Q: What does DFT (r2SCAN) give for Ag2CdGeSeS3 (space group Cm)?
A: The electronic dielectric permittivity ε_el (r2SCAN meta-GGA) is 7.00.

Q: What does DFT (r2SCAN) give for Al2HgS4 (space group I-4)?
A: The electronic dielectric permittivity ε_el (r2SCAN meta-GGA) is 5.26.

Task: estimate the DFT (r2SCAN) result for AsSe2 (space group C2).
Answer: electronic dielectric permittivity ε_el (r2SCAN meta-GGA) 7.93

Q: What does DFT (r2SCAN) give for RbBiZnTe3 (space group Cmcm)?
A: The electronic dielectric permittivity ε_el (r2SCAN meta-GGA) is 10.62.

Q: What does DFT (r2SCAN) give for Zn2HgCaS4 (space group I-42m)?
A: The electronic dielectric permittivity ε_el (r2SCAN meta-GGA) is 5.51.

Task: estimate the DFT (r2SCAN) result for SnAl2O5 (space group P-1).
Answer: electronic dielectric permittivity ε_el (r2SCAN meta-GGA) 3.48

Task: estimate the DFT (r2SCAN) result for ZrCu2Sr2Se5 (space group C2/m).
Answer: electronic dielectric permittivity ε_el (r2SCAN meta-GGA) 9.56

Task: estimate the DFT (r2SCAN) result for ZrBiO4 (space group P-1).
Answer: electronic dielectric permittivity ε_el (r2SCAN meta-GGA) 5.70

Q: What does DFT (r2SCAN) give for Cs2LiIrC6N6 (space group Fm-3m)?
A: The electronic dielectric permittivity ε_el (r2SCAN meta-GGA) is 2.60.

Task: estimate the DFT (r2SCAN) result for Sc2SnO5 (space group Amm2).
Answer: electronic dielectric permittivity ε_el (r2SCAN meta-GGA) 3.87

Task: estimate the DFT (r2SCAN) result for tarbuttite (zinc hydroxyphosphate).
Answer: electronic dielectric permittivity ε_el (r2SCAN meta-GGA) 2.91

Task: estimate the DFT (r2SCAN) result for Ca2Sr2P2O (space group I4/mmm).
Answer: electronic dielectric permittivity ε_el (r2SCAN meta-GGA) 6.38

Task: estimate the DFT (r2SCAN) result for FeSi-type RuSi (space group P213).
Answer: electronic dielectric permittivity ε_el (r2SCAN meta-GGA) 34.24

Task: estimate the DFT (r2SCAN) result for ZnCdGe2P4 (space group I-4).
Answer: electronic dielectric permittivity ε_el (r2SCAN meta-GGA) 10.74

Task: estimate the DFT (r2SCAN) result for ZrSrN2 (space group P4/nmm).
Answer: electronic dielectric permittivity ε_el (r2SCAN meta-GGA) 6.26

Task: estimate the DFT (r2SCAN) result for lithium iodide (space group P63/mmc).
Answer: electronic dielectric permittivity ε_el (r2SCAN meta-GGA) 3.91
Experiment gives LiI (Fm-3m) an electronic permittivity of 3.8.